Computed values

crystal  space group  system  method  result
SnMg  P-6m2  on the lattice of InSn  DFT (r2SCAN)  mean distance to the nearest neighbour 3.322 Å; mean distance from the Mg site to its 12 nearest neighbours 3.356 Å
AlGaCdSSe3  P1  +2% biaxial strain in the (001) plane, other dimensions held  hybrid DFT (HSE06)  mean distance to the nearest neighbour 2.388 Å; shortest distance from Cd to its first shell of neighbours 2.594 Å; longest distance from Cd to its first shell of neighbours 2.686 Å
Y2Se3 (yttrium(III) selenide)  C2/c  on the lattice of Sc2Se3  DFT (r2SCAN)  mean distance to the nearest neighbour 2.715 Å; mean distance from the Y site to its 6 nearest neighbours 2.740 Å
MnZnF6  R-3  on the lattice of ZnIrF6  DFT (r2SCAN)  mean distance to the nearest neighbour 1.844 Å; mean distance from the Mn site to its 6 nearest neighbours 1.817 Å
zinc-blende SiGe  F-43m  +4.5% shear strain between [001] and [110]  DFT (r2SCAN)  mean distance to the nearest neighbour 2.376 Å; shortest distance from Si to its first shell of neighbours 2.376 Å; longest distance from Si to its first shell of neighbours 2.427 Å
ZnAgCuGeS4  I-4  +2.25% shear strain between [110] and [001]  hybrid DFT (HSE06)  mean distance to the nearest neighbour 2.302 Å; shortest distance from Ag to its first shell of neighbours 2.515 Å; longest distance from Ag to its first shell of neighbours 2.523 Å
AlIn3NSb3  Amm2  +4.5% shear strain between [010] and [001]  DFT (r2SCAN)  mean distance to the nearest neighbour 2.426 Å; shortest distance from In to its first shell of neighbours 2.213 Å; longest distance from In to its first shell of neighbours 2.389 Å
Rb2AuBi  Cmcm  on the lattice of Rb2AgBi  hybrid DFT (HSE06)  mean distance to the nearest neighbour 3.276 Å; mean distance from the Au site to its 2 nearest neighbours 2.760 Å
ZnVBr4  C2/m  on the lattice of VCdBr4  r2SCAN+D3(BJ)  mean distance to the nearest neighbour 2.661 Å; mean distance from the Zn site to its 6 nearest neighbours 2.661 Å
CuTa3  Pm-3n  on the lattice of Ta3Au  DFT (r2SCAN)  mean distance to the nearest neighbour 2.684 Å; mean distance from the Cu site to its 12 nearest neighbours 2.915 Å
Ni2CoPt6Zn3  C2/m  on the lattice of Mg3Pt6CoNi2  DFT-PBEsol  mean distance to the nearest neighbour 2.648 Å; mean distance from the Zn site to its 12 nearest neighbours 2.704 Å
GaPtTa  F-43m  +2% uniaxial strain along [110], other dimensions held  DFT (r2SCAN)  mean distance to the nearest neighbour 2.614 Å; shortest distance from Pt to its first shell of neighbours 2.614 Å; longest distance from Pt to its first shell of neighbours 2.635 Å